DFT results

1. intermetallic Mg7YZn5 (Cm, #8), neutral Zn vacancy (V_Zn) (12-fold site), 26-atom cell, chemical potentials of the pure elements: PBEsol formation enthalpy 1.31 eV
2. α-ZrSi(110) surface, 9.9-Å-thick slab: LDA work function φ 4.19 eV
3. intermetallic FeCoPt2(010) surface (Cm, #8), 6.7-Å-thick slab: HSE06 theoretical band-gap energy 0.00 eV
4. GeAsSe (C2/m): PET-OMAD-S+D3(BJ) (machine-learned potential) enthalpy of formation -0.09 eV/atom